When Si2H6* + Cl* → SiH3SiH2* + HCl* on Ni/Si-terminated NiSi(111) with 6.9 Cl·nm⁻² preadsorbed (cell cross-section 1.16 nm^2) is calculated with r2SCAN+rVV10//rev-vdW-DF2 (remark: the same calculation in rev-vdW-DF2 missed its lab check on clean surfaces' barriers; the surface itself rearranges), the reverse activation barrier from the separately adsorbed products is 0.92 eV.
We ran RPBE//r2SCAN+rVV10 on the reaction NH3(g) + CH3* → NH2* + CH4(g) (exchange with a surface group; the molecule's H atom bonds to the surface group's C atom, and the rest of the molecule stays on the surface) at a surface Ga atom on otherwise clean GaN(10-10), with one In atom in the nearest like top site that isn't bonded to the site (a neighbouring N bears H, 1.32 nm² cell) (remark: not checked against measurements; a higher saddle may lie on the way; the barrier may be largely the molecule's release from another site; the saddle may be that of another motion) and found that its activation barrier (largest rise from a minimum to a saddle) is 1.22 eV, its transition-state energy (relative to the separated reactants) is 0.25 eV and its reverse barrier (largest rise from a minimum to a saddle) is 1.16 eV.
We ran r2SCAN ΔSCF on r2SCAN+rVV10 geometries on an As atom (bonded to 3 H, and to Hf of the surface) of intact adsorbed AsH3 on bare monoclinic HfO2(-111) (coverage 0.76 per nm²) (remark: its lab check passed, but had no case like this; its calibration, in a metal, may not carry over) and found that its core-level As 3d5/2 binding energy (from the vacuum level of the adsorbate-free surface, calibrated to one measured line) is 48.55 eV.
When a magnesium–scandium defect pair (Mg_Si–Sc_Si) in 4H-silicon carbide (4H polytype, charge -1, spin 1, on the hexagonal site of Si and the quasi-cubic site of Si, about C1 symmetry, nucleus: Mg with 4 C at 2.06 to 2.14 Å, part of the defect, 2.09 Å from the atom with the most spin) is calculated with PBEsol on HSE06 geometries (remark: the ground state is unsure; the isotropic part lacks core polarization), the isotropic ²⁵Mg hyperfine coupling a is 2.48 MHz and the axial ²⁵Mg hyperfine coupling b (A∥ = a + 2b) is -1.23 MHz.
When the reaction Ge-Se + H2 → Ge-H + H-Se of one molecule with one Ge-Se bond in amorphous GeSe network (at one 2.38 Å bond picked as typical, with the attacked Ge bonded to 2 Se and 2 Ge, and the leaving Se to 2 Ge at an angle of 105° to the bond, in the product) is calculated with r2SCAN+rVV10 (remark: a learned potential made the glass), the Bader charge of the attacked Ge is 0.54 e, the Bader charge of the leaving Se is -0.25 e, the Bader charge of the molecule's attacking H is -0.30 e and the Bader charge of the transferred H is -0.05 e.
We ran harmonic transition-state theory on optB88-vdW//rev-vdW-DF2 on the reaction AlH3(N(CH3)3)* → AlH3* + N(CH3)3* on Mo(110) carrying 5.3 preadsorbed I per nm² (cell cross-section 1.12 nm^2) (remark: the same calculation in rev-vdW-DF2 missed its lab check on clean surfaces' barriers; the layer rearranges into a higher form than its reference, and a lower one may exist; no saddle, and the path may rise further; may be too fast, as any rise to the separated fragments isn't counted) and found that its log10 of the reaction probability per collision from the gas (300 °C, if the layer doesn't block it) is 0.0.
When interstitial N paired with Ti substituting for Al in copper dialuminide (CuAl2) (I4/mcm) (θ phase, supercell of 96 sites, pair separation 3.74 Å, 1 common host neighbour, N coordinated by 4 Al) is calculated with DFT (r2SCAN) (remark: not checked against measurements), the binding energy (positive if they attract) is 0.015 eV.
When the reconstructed clean β-Si3N4(0001) surface after replacement of 2.0 N atoms per nm² with 3 Br each (1.50 nm^2 surface supercell) is calculated with RPBE//r2SCAN+rVV10 (remark: a rebuilt layer, which a real surface needn't reach), the shift of the vacuum level from the unmodified surface (against the potential deep in the slab) is 0.25 eV.
When a zirconium–oxygen defect pair (Zr_La–O_i) in A-type lanthana (lowest formation energy configuration for each q) is calculated with DFT (r2SCAN) (remark: not checked against measurements), the relaxation volume (charge +2, Fermi level at the valence band top) is 6.1 Å³ and the relaxation volume (charge +2, Fermi level at the conduction band bottom) is 6.7 Å³.
When the reaction Ti(CH3)2(Cp)* → Ti(CH3)(Cp)* + CH3* on Si/Ti-terminated Ti5Si3(0001) is calculated with harmonic transition-state theory on rev-vdW-DF2 (remark: this method missed its lab check on barriers; the program warned about an electronic state; the barrier may be far too high, as the path may not begin at the reactant's lowest pose), the log10 of the forward rate constant in s⁻¹ (200 °C) is 7.9, the log10 of the forward rate constant in s⁻¹ (300 °C) is 8.6, the log10 of the forward rate constant in s⁻¹ (400 °C) is 9.2 and the log10 of the backward rate constant in s⁻¹ (300 °C, per site at unit coverages) is 1.7.
We ran r2SCAN+rVV10 on rev-vdW-DF2 geometries on an ordered monolayer of the thiol C18H38S (R-SH → RS* + ½ H2, R = octadecyl) on bare W(110) (remark: this kind of calculation missed its lab check) and found that its packing density with the lowest energy per molecule (out of 3.54, 4.04 and 4.72) is 3.54 molecules/nm².
When the reaction B(C2H5)3(g) + H* → B(C2H5)2* + C2H6(g) (exchange with a surface group; the molecule's C atom bonds to the surface group's H atom, and the rest of the molecule stays on the surface) at a surface Al atom on H-covered AlN(0001) (3/4-monolayer H on the top-layer atoms, 1.00 nm² in-plane cell) is calculated with r2SCAN+rVV10, the change in the cell's outward dipole (at the transition state, from the surface before the step) is 0.77 e Å and the change in the cell's outward dipole (after the step, with any gaseous product gone, from the surface before the step) is 0.59 e Å.
When the etch step (*CH2)SiF(CH3)2 + HF(g) + H2O(g) → *CH3 + H2O(g) + SiF2(CH3)2(g) (HF breaking the last Si-C back bond, with H2O as the proton's relay) on α-cristobalite SiO2(101) with 4.9 single silanols per nm² (1.63 nm² cell) is calculated with transition-state theory on HSE06-D3(BJ)//r2SCAN+rVV10 (remark: r2SCAN+rVV10 missed its lab check on barriers), the log10 of the rate constant of crossing the barrier in s⁻¹ (from the adsorbed state, 25 °C) is -21.9, the log10 of the rate constant of crossing the barrier in s⁻¹ (from the adsorbed state, 250 °C) is -7.3 and the log10 of the rate constant of crossing the barrier in s⁻¹ (from the adsorbed state, 600 °C) is 0.5.
When dissolved Ca in VN (P-6m2) (rich limits set by the pure elements or spontaneous vacancies, ignoring other compounds) is calculated with PBEsol on r2SCAN geometries (remark: the same calculation in r2SCAN missed its lab check; a structure wasn't relaxed in its final electronic state; this route is in doubt), the equilibrium activation energy of diffusion by V vacancies, from its most stable site (V-rich) is 6.67 eV and the equilibrium activation energy of diffusion by V vacancies, from its most stable site (N-rich) is 3.91 eV.
We ran RPBE//rev-vdW-DF2 on the reaction Ti(N(CH3)2)3(Cp)* → Ti(N(CH3)2)2(Cp)* + N(CH3)2* on Si/Ti-terminated C54-TiSi2(131) (axes a < b < c) (remark: this method puts whole depositions too far uphill; an adsorbate's ring lies on the surface, and has nearly left its metal) and found that its reaction energy (each species adsorbed separately) is -2.00 eV.
When the reaction SH* → S* + H* (decomposition of an adsorbed fragment; the group's H moves to a surface Ge atom that is two bonds from its site, and its S atom bonds to a surface Ge atom that is bonded to its site) at the two atoms of one dimer (Ge-SH and Ge-H) on otherwise clean Ge(001)-2×1 (2.56 nm² cell) is calculated with HSE06-D3(BJ)//r2SCAN+rVV10 (remark: not checked against measurements), the reaction energy is 0.06 eV.
We ran harmonic transition-state theory on r2SCAN+rVV10//rev-vdW-DF2 on HCOOH(ad) → CHOH(ad) + O(ad) on Cp/Ru(0001) (Cp precoverage 1.3 × 10¹⁴ cm⁻²) (cell cross-section 1.59 nm^2) (remark: the same calculation in rev-vdW-DF2 missed its lab check on clean surfaces' barriers) and found that its log10 of the forward rate constant in s⁻¹ (200 °C) is 3.7, its log10 of the forward rate constant in s⁻¹ (300 °C) is 5.2 and its log10 of the forward rate constant in s⁻¹ (400 °C) is 6.2.
We ran LAK ΔSCF on r2SCAN geometries on an O atom (neighbours Zn at 1.93 Å (which has 4 O), Zn at 1.93 Å (4 O), Zn at 1.93 Å (4 O); 3.76 Å from the defect) at an O vacancy holding one H (charge +1; as H on metal; the missing O was bonded to 1 Ga and 2 Zn; nearest metals Ga at 1.7 Å, Zn at 1.9 Å, Zn at 2.1 Å, Ga at 3.2 Å and Zn at 3.2 Å) in amorphous gallium-zinc oxide (1:5 Ga:Zn) (remark: not checked against measurements; a learned potential made the glass; without the cell's charged background, about 0.2 eV higher per unit of positive charge) and found that its core-level O 1s binding-energy shift (relative to its element's mean in the defect-free film) is -0.59 eV.
We ran rev-vdW-DF2 + harmonic transition-state theory on inward diffusion of F at the Ni-terminated δ-Ni2Si(100) surface (axes b < a < c, 1.9 F atoms/nm², from its most stable site on the surface to that up to 2.15 Å deep) (remark: not checked against measurements; rough, as the saddle is mainly a motion of other atoms; the saddle leads to a state with a displaced host atom) and found that its log10 of the rate constant in s⁻¹ (200 °C) is -27.1, its log10 of the rate constant in s⁻¹ (300 °C) is -20.2 and its log10 of the rate constant in s⁻¹ (400 °C) is -15.4.
We ran r2SCAN + a Boltzmann size-effect model on YCoSi2 (Cmcm) (single-crystalline, (100) top surface, I ∥ [001], specularity parameter p = 0 at all surfaces) (remark: not checked against measurements; its bulk resistivity comes from a calculation that missed its lab check) and found that its thin-film resistivity at 295 K (5 nm thick) is 22.9 μΩ cm, its thin-film resistivity at 295 K (10 nm thick) is 19.4 μΩ cm and its thin-film resistivity at 295 K (20 nm thick) is 17.5 μΩ cm.
We ran rev-vdW-DF2 on the RhCl2 adsorbate on the RhAl(110) slab with mixed Al–Rh termination and a pre-existing I adlayer of 4.9 atoms/nm² (cell cross-section 1.01 nm^2) and found that its net Bader charge on the adsorbate is -1.15 e, its work function change on adsorption is 0.08 eV and its highest harmonic wavenumber of the adsorbate is 303 cm-1.
When the etch step *Ga + *OH + HF(g) + H2O(g) → *Ga-F + H2O(g) + H2O(g) (HF turning OH into H2O, with H2O as the proton's relay) on hydroxylated β-Ga2O3(010) slab with a terminal OH density of 5.8 nm⁻² and a bridging OH density of 5.8 nm⁻² (supercell cross-section 1.37 nm²) is calculated with RPBE//r2SCAN+rVV10 (remark: not checked against measurements; a barrierless path may exist; a better way to the gas may need less; a higher saddle may lie on the way; the saddle covers only a later part of the step), the overall barrier (largest rise from any state to a later one, desorption included) is 0.95 eV.
We ran DD-RSH-CAM on Ge on In's site in InAl3P4 (P-43m) (an ordered alloy) (remark: this method missed its lab check on levels) and found that its zero phonon line (hole capture at charge 0) is 2.25 eV, its relaxation energy (hole capture at charge 0) is 0.15 eV, its mean phonon energy (hole capture at charge 0) is 45 meV, its lower bound on the Huang Rhys factor (hole capture at charge 0) is 3.3, its classical barrier to nonradiative capture (hole capture at charge 0) is 7.51 eV and its emission peak if radiative (hole capture at charge 0) is 2.11 eV.
We ran PBEsol ΔSCF on r2SCAN geometries on a boron–hydrogen defect pair (B_Be–H_i) in wurtzite beryllia (P6_3mc) (charge 0, atom: B with 1 H at 1.14 Å and 3 O at 1.51 to 1.52 Å, part of the defect) (remark: such values missed their lab check, which had only other elements) and found that its core-level B 1s binding-energy shift (relative to B on Be's site at charge +1) is -2.29 eV.